First-principles data

Q: What does PET-MAD-S 1.6 (machine-learned potential) give for MoRu (P-6m2)?
A: The atomic volume is 14.6 Å³/atom.

Q: What does SCAN give for zinc aluminate spinel?
A: The calculated maximum bandgap in the neighbourhood of the Fermi energy is 4.708 eV and the calculated E_gap (HOMO-LUMO) is 4.708 eV.

Q: What does PBEsol give for the GaAlNAs(11-20) surface (No. 156) (5.3 Å thick)?
A: The conduction band minimum below the vacuum level is 4.62 eV.

Task: estimate the PBEsol result for Ge substituting for In in Sc2InAl2N5 (R3m) (1 in 4).
Answer: ΔE_sub 0.21 eV